Calculated properties

harmonic transition-state theory on rev-vdW-DF2 run on CH3CO* → CH2CO* + H* on Ir(111) precovered with 15.5 Zn/nm², supercell area of 1.03 nm² (remark: this method missed its lab check on clean surfaces' barriers) finished: log10 of the forward rate constant in s⁻¹ (200 °C) = -3.3, log10 of the forward rate constant in s⁻¹ (300 °C) = -0.6, log10 of the forward rate constant in s⁻¹ (400 °C) = 1.3, log10 of the backward rate constant in s⁻¹ (300 °C, per site at unit coverages) = 8.5
harmonic transition-state theory on rev-vdW-DF2 run on CHNH* → HCN* + H* on Mo(321) (remark: this method missed its lab check on barriers) finished: log10 of the forward rate constant in s⁻¹ (200 °C) = 3.1, log10 of the forward rate constant in s⁻¹ (300 °C) = 4.9, log10 of the forward rate constant in s⁻¹ (400 °C) = 6.2, log10 of the backward rate constant in s⁻¹ (300 °C, per site at unit coverages) = -3.1
harmonic transition-state theory on r2SCAN+rVV10//rev-vdW-DF2 run on Ni(CH2CHCH2)* → Ni(CH2CCH2)* + H* step on the Ni-terminated δ-Ni2Si(100) slab (axes b < a < c) (remark: the same calculation in rev-vdW-DF2 missed its lab check on barriers; the barrier may be too low, as DFT didn't follow the whole path) finished: log10 of the forward rate constant in s⁻¹ (200 °C) = 3.0, log10 of the forward rate constant in s⁻¹ (300 °C) = 4.8, log10 of the forward rate constant in s⁻¹ (400 °C) = 6.1, log10 of the backward rate constant in s⁻¹ (300 °C, per site at unit coverages) = 9.2
harmonic transition-state theory on RPBE//rev-vdW-DF2 run on the reaction Si(CH3)2* → SiCH3* + CH3* on Ni(111) finished: log10 of the forward rate constant in s⁻¹ (200 °C) = 5.8, log10 of the forward rate constant in s⁻¹ (300 °C) = 6.9, log10 of the forward rate constant in s⁻¹ (400 °C) = 7.7, log10 of the backward rate constant in s⁻¹ (300 °C, per site at unit coverages) = 7.8
harmonic transition-state theory on rev-vdW-DF2 run on SiHF2* → SiF2* + H* on Ni/Si-terminated NiSi(111) (remark: this method missed its lab check on barriers) finished: log10 of the forward rate constant in s⁻¹ (200 °C) = 9.7, log10 of the forward rate constant in s⁻¹ (300 °C) = 10.2, log10 of the forward rate constant in s⁻¹ (400 °C) = 10.5, log10 of the backward rate constant in s⁻¹ (300 °C, per site at unit coverages) = 6.0
harmonic transition-state theory on rev-vdW-DF2 run on AlClF2* → AlF2* + Cl* on Al/Rh-terminated RhAl(110) (remark: this method missed its lab check on barriers) finished: log10 of the forward rate constant in s⁻¹ (200 °C) = 10.3, log10 of the forward rate constant in s⁻¹ (300 °C) = 10.7, log10 of the forward rate constant in s⁻¹ (400 °C) = 11.0, log10 of the backward rate constant in s⁻¹ (300 °C, per site at unit coverages) = 9.5, log10 of the reaction probability per collision from the gas (300 °C) = 0.0
harmonic transition-state theory on rev-vdW-DF2 run on surface reaction CH3CH* + O* ⟶ CH3C* + OH* on the Rh(211) slab (remark: this method missed its lab check on barriers) finished: log10 of the forward rate constant in s⁻¹ (200 °C, per site at unit coverages) = 1.4, log10 of the forward rate constant in s⁻¹ (300 °C, per site at unit coverages) = 3.4, log10 of the forward rate constant in s⁻¹ (400 °C, per site at unit coverages) = 4.8, log10 of the backward rate constant in s⁻¹ (300 °C, per site at unit coverages) = -2.6
harmonic transition-state theory on rev-vdW-DF2 run on CH3N(CH2)CH2CN(CH)CH3* → CH3N(CH)CH2CN(CH)CH3* + H* on Al/Co-terminated CoAl(110) (remark: this method missed its lab check on barriers) finished: log10 of the forward rate constant in s⁻¹ (200 °C) = 9.2, log10 of the forward rate constant in s⁻¹ (300 °C) = 9.9, log10 of the forward rate constant in s⁻¹ (400 °C) = 10.4, log10 of the backward rate constant in s⁻¹ (300 °C, per site at unit coverages) = 7.3
harmonic transition-state theory on r2SCAN+rVV10//rev-vdW-DF2 run on breakdown of RuH(PF2)2(PF3)2 already adsorbed on ruthenium (0001) into RuH(PF2)2(PF3)* and PF3* (remark: the same calculation in rev-vdW-DF2 missed its lab check on barriers; a bond is so stretched that an adsorbate may be little more than its pieces; the barrier may be far too high, as the path may not begin at the reactant's lowest pose; the path may not begin at the reactant's pose) finished: log10 of the forward rate constant in s⁻¹ (200 °C) = 7.0, log10 of the forward rate constant in s⁻¹ (300 °C) = 7.9, log10 of the forward rate constant in s⁻¹ (400 °C) = 8.6
harmonic transition-state theory on r2SCAN+rVV10//rev-vdW-DF2 run on CH3CH(CH3)O* → CH3C(CH3)O* + H* on the Si-terminated C54-TiSi2(111) surface (remark: the same calculation in rev-vdW-DF2 missed its lab check on barriers) finished: log10 of the forward rate constant in s⁻¹ (200 °C) = -0.4, log10 of the forward rate constant in s⁻¹ (300 °C) = 2.0, log10 of the forward rate constant in s⁻¹ (400 °C) = 3.7, log10 of the backward rate constant in s⁻¹ (300 °C, per site at unit coverages) = 6.2
harmonic transition-state theory on RPBE//rev-vdW-DF2 run on bromine transfer from adsorbed SiBr2I2 to the Si-terminated (10-11) surface of hexagonal MoSi2 to form adsorbed SiBrI2 (remark: the surface itself rearranges; the reactant is unbound in this method, so this means little) finished: log10 of the forward rate constant in s⁻¹ (200 °C) = 4.7, log10 of the forward rate constant in s⁻¹ (300 °C) = 6.2, log10 of the forward rate constant in s⁻¹ (400 °C) = 7.2
harmonic transition-state theory on RPBE//rev-vdW-DF2 run on the reaction Ta(N(CH3)2)4(NH)* → Ta(N(CH3)2)4N* + H* on N-terminated ε-TaN(10-11) finished: log10 of the forward rate constant in s⁻¹ (200 °C) = 6.2, log10 of the forward rate constant in s⁻¹ (300 °C) = 7.3, log10 of the forward rate constant in s⁻¹ (400 °C) = 8.1, log10 of the backward rate constant in s⁻¹ (300 °C, per site at unit coverages) = -1.1
harmonic transition-state theory on r2SCAN+rVV10//rev-vdW-DF2 run on reaction Al(CH3)(Cp)* → Al(CH3)* + (Cp)* on Al/Ir-terminated IrAl(110) (remark: the same calculation in rev-vdW-DF2 missed its lab check on barriers) finished: log10 of the forward rate constant in s⁻¹ (200 °C) = 7.8, log10 of the forward rate constant in s⁻¹ (300 °C) = 8.8, log10 of the forward rate constant in s⁻¹ (400 °C) = 9.5, log10 of the backward rate constant in s⁻¹ (300 °C, per site at unit coverages) = 9.6
harmonic transition-state theory on rev-vdW-DF2 run on the reaction CH3NH2* → CH3* + NH2* on Si-terminated TiSi(210) (axes b < c < a) (remark: this method missed its lab check on barriers) finished: log10 of the forward rate constant in s⁻¹ (200 °C) = -8.2, log10 of the forward rate constant in s⁻¹ (300 °C) = -4.6, log10 of the forward rate constant in s⁻¹ (400 °C) = -2.1, log10 of the backward rate constant in s⁻¹ (300 °C, per site at unit coverages) = -4.6, log10 of the reaction probability per collision from the gas (300 °C) = -9.7
harmonic transition-state theory on optB88-vdW//rev-vdW-DF2 run on the reaction Mo((CH3)3CNH)(NH3)* → Mo((CH3)3CN)(NH3)* + H* on Mo/N-terminated β-Mo2N(001) (remark: the same calculation in rev-vdW-DF2 missed its lab check on barriers; the program warned about an electronic state; the barrier may be too low, as DFT didn't follow the whole path) finished: log10 of the forward rate constant in s⁻¹ (200 °C) = 3.0, log10 of the forward rate constant in s⁻¹ (300 °C) = 4.8, log10 of the forward rate constant in s⁻¹ (400 °C) = 6.1, log10 of the backward rate constant in s⁻¹ (300 °C, per site at unit coverages) = 1.8
harmonic transition-state theory on RPBE//rev-vdW-DF2 run on loss of one H atom from adsorbed CH3CH2CH2 to the surface, forming CH3CHCH2* and H*, on Al-terminated Al3Ta(110) finished: log10 of the forward rate constant in s⁻¹ (200 °C) = 2.4, log10 of the forward rate constant in s⁻¹ (300 °C) = 4.3, log10 of the forward rate constant in s⁻¹ (400 °C) = 5.6, log10 of the backward rate constant in s⁻¹ (300 °C, per site at unit coverages) = 11.4
harmonic transition-state theory on r2SCAN+rVV10//rev-vdW-DF2 run on the reaction CHC* + O* → C2* + OH* on Cu(111) (remark: the same calculation in rev-vdW-DF2 missed its lab check on barriers) finished: log10 of the forward rate constant in s⁻¹ (200 °C, per site at unit coverages) = 4.0, log10 of the forward rate constant in s⁻¹ (300 °C, per site at unit coverages) = 5.6, log10 of the forward rate constant in s⁻¹ (400 °C, per site at unit coverages) = 6.8, log10 of the backward rate constant in s⁻¹ (300 °C, per site at unit coverages) = 4.8
harmonic transition-state theory on RPBE//rev-vdW-DF2 run on reaction Ti(cyclo[CCHCHCHCH])(CH3)2(Cp)* → Ti(CH3)2(Cp)* + cyclo[CCHCHCHCH]* on Al-terminated Al3Ti(110) (remark: the barrier may be too low, as DFT didn't follow the whole path) finished: log10 of the forward rate constant in s⁻¹ (200 °C) = 2.8, log10 of the forward rate constant in s⁻¹ (300 °C) = 4.7, log10 of the forward rate constant in s⁻¹ (400 °C) = 6.0, log10 of the backward rate constant in s⁻¹ (300 °C, per site at unit coverages) = 5.8
harmonic transition-state theory on RPBE//rev-vdW-DF2 run on the reaction PO* → O* + P* on Si-terminated Mo3Si(110) (remark: the saddle has no imaginary mode on a rigid slab) finished: log10 of the forward rate constant in s⁻¹ (200 °C) = 11.1, log10 of the forward rate constant in s⁻¹ (300 °C) = 11.4, log10 of the forward rate constant in s⁻¹ (400 °C) = 11.6, log10 of the backward rate constant in s⁻¹ (300 °C, per site at unit coverages) = 4.9
harmonic transition-state theory on rev-vdW-DF2 run on splitting of CH3N(CH)CH3* into N(CH3)2* + CH* on the mixed aluminum/nickel-terminated NiAl(110) surface (remark: this method missed its lab check on barriers) finished: log10 of the forward rate constant in s⁻¹ (200 °C) = 5.1, log10 of the forward rate constant in s⁻¹ (300 °C) = 6.6, log10 of the forward rate constant in s⁻¹ (400 °C) = 7.7, log10 of the backward rate constant in s⁻¹ (300 °C, per site at unit coverages) = 5.2
harmonic transition-state theory on RPBE//rev-vdW-DF2 run on decomposition of surface-bound SiH3SiH2SiH2 to surface-bound SiH3SiH2 and SiH2 on silicon-terminated Mo5Si3(110) (remark: a bond is so stretched that an adsorbate may be little more than its pieces) finished: log10 of the forward rate constant in s⁻¹ (200 °C) = 6.5, log10 of the forward rate constant in s⁻¹ (300 °C) = 7.6, log10 of the forward rate constant in s⁻¹ (400 °C) = 8.3
harmonic transition-state theory on r2SCAN+rVV10//rev-vdW-DF2 run on surface dissociation of adsorbed B2 to 2 adsorbed B atoms on the silicon-terminated (111) facet of CoSi2 (remark: the same calculation in rev-vdW-DF2 missed its lab check on barriers; the saddle has no imaginary mode on a rigid slab; the barrier may be too low, as DFT didn't follow the whole path) finished: log10 of the forward rate constant in s⁻¹ (200 °C) = -7.5, log10 of the forward rate constant in s⁻¹ (300 °C) = -3.9, log10 of the forward rate constant in s⁻¹ (400 °C) = -1.3, log10 of the backward rate constant in s⁻¹ (300 °C, per site at unit coverages) = 3.3
harmonic transition-state theory on rev-vdW-DF2 run on loss of one H atom from adsorbed SiH3I to the surface, forming SiH2I* and H*, on Si-terminated NiSi2(111) (remark: this method missed its lab check on barriers) finished: log10 of the forward rate constant in s⁻¹ (200 °C) = 7.8, log10 of the forward rate constant in s⁻¹ (300 °C) = 8.5, log10 of the forward rate constant in s⁻¹ (400 °C) = 9.1, log10 of the backward rate constant in s⁻¹ (300 °C, per site at unit coverages) = 2.1, log10 of the reaction probability per collision from the gas (300 °C) = -4.0
harmonic transition-state theory on optB88-vdW//rev-vdW-DF2 run on Al(CH3)Cl* → Al(CH3)* + Cl* on Co(0001) (remark: the same calculation in rev-vdW-DF2 missed its lab check on barriers) finished: log10 of the forward rate constant in s⁻¹ (200 °C) = 11.9, log10 of the forward rate constant in s⁻¹ (300 °C) = 12.0, log10 of the forward rate constant in s⁻¹ (400 °C) = 12.0, log10 of the backward rate constant in s⁻¹ (300 °C, per site at unit coverages) = 10.2
harmonic transition-state theory on rev-vdW-DF2 run on the reaction COOH* → CO* + OH* on Al-terminated γ-TiAl(110) (remark: this method missed its lab check on barriers) finished: log10 of the forward rate constant in s⁻¹ (200 °C) = 12.8, log10 of the forward rate constant in s⁻¹ (300 °C) = 12.8, log10 of the forward rate constant in s⁻¹ (400 °C) = 12.9, log10 of the backward rate constant in s⁻¹ (300 °C, per site at unit coverages) = -0.1
harmonic transition-state theory on r2SCAN+rVV10//rev-vdW-DF2 run on SiCl2SiCl3(ads) → SiCl3(ads) + SiCl2(ads) on ZrSi2(021) (Si termination, axis order c < a < b) (remark: the same calculation in rev-vdW-DF2 missed its lab check on barriers) finished: log10 of the forward rate constant in s⁻¹ (200 °C) = 2.8, log10 of the forward rate constant in s⁻¹ (300 °C) = 4.5, log10 of the forward rate constant in s⁻¹ (400 °C) = 5.7, log10 of the backward rate constant in s⁻¹ (300 °C, per site at unit coverages) = -4.0
harmonic transition-state theory on rev-vdW-DF2 run on splitting of CHCC* into CH* + C2* on the mixed cobalt/silicon-terminated CoSi(100) surface (remark: this method missed its lab check on barriers) finished: log10 of the forward rate constant in s⁻¹ (200 °C) = -3.5, log10 of the forward rate constant in s⁻¹ (300 °C) = -0.6, log10 of the forward rate constant in s⁻¹ (400 °C) = 1.5, log10 of the backward rate constant in s⁻¹ (300 °C, per site at unit coverages) = 3.7
harmonic transition-state theory on rev-vdW-DF2 run on CH3CH2CH* → CH3CH2C* + H* step on the Si-terminated IrSi(011) slab (axes b < a < c) (remark: this method missed its lab check on barriers) finished: log10 of the forward rate constant in s⁻¹ (200 °C) = 2.6, log10 of the forward rate constant in s⁻¹ (300 °C) = 4.5, log10 of the forward rate constant in s⁻¹ (400 °C) = 5.8, log10 of the backward rate constant in s⁻¹ (300 °C, per site at unit coverages) = 7.8
harmonic transition-state theory on optB88-vdW//rev-vdW-DF2 run on surface reaction Al(CH3)3(ads) + WCl5(ads) → Al(CH3)3Cl(ads) + WCl4(ads) on W(110) (remark: the same calculation in rev-vdW-DF2 missed its lab check on barriers; only an estimate, as no saddle converged) finished: log10 of the forward rate constant in s⁻¹ (200 °C, per site at unit coverages) = 11.2, log10 of the forward rate constant in s⁻¹ (300 °C, per site at unit coverages) = 11.6, log10 of the forward rate constant in s⁻¹ (400 °C, per site at unit coverages) = 11.9
harmonic transition-state theory on optB88-vdW//rev-vdW-DF2 run on BBB* → B2* + B* on Al/Sc-terminated Al3Sc(111) (remark: the same calculation in rev-vdW-DF2 missed its lab check on barriers; the surface itself rearranges) finished: log10 of the forward rate constant in s⁻¹ (200 °C) = 3.8, log10 of the forward rate constant in s⁻¹ (300 °C) = 5.4, log10 of the forward rate constant in s⁻¹ (400 °C) = 6.6
harmonic transition-state theory on RPBE//rev-vdW-DF2 run on the reaction Ti(NH3)I2* → Ti(NH2)I2* + H* on N/Ti-terminated TiN(100) finished: log10 of the forward rate constant in s⁻¹ (200 °C) = 5.0, log10 of the forward rate constant in s⁻¹ (300 °C) = 6.2, log10 of the forward rate constant in s⁻¹ (400 °C) = 7.0, log10 of the backward rate constant in s⁻¹ (300 °C, per site at unit coverages) = 2.9
harmonic transition-state theory on optB88-vdW//rev-vdW-DF2 run on reaction Rh(CH2CHCH2)(CO)2(a) → Rh(CH2CHCH)(CO)2(a) + H(a) on RhSi(011) in the MnP structure with Si termination (axes b < a < c) (remark: the same calculation in rev-vdW-DF2 missed its lab check on barriers; a lower path, on which other bonds change too, may exist) finished: log10 of the forward rate constant in s⁻¹ (200 °C) = 0.8, log10 of the forward rate constant in s⁻¹ (300 °C) = 3.1, log10 of the forward rate constant in s⁻¹ (400 °C) = 4.7, log10 of the backward rate constant in s⁻¹ (300 °C, per site at unit coverages) = 1.8, log10 of the reaction probability per collision from the gas (300 °C) = 0.0